Simulation summary

BaAgIn$_{6}$ in P4/mmm, No. 123, neutral missing Ba atom, relative to the pure elements, supercell of 32 atoms | DFT-r2SCAN (remark: doubtful) | energy of formation: 3.2 eV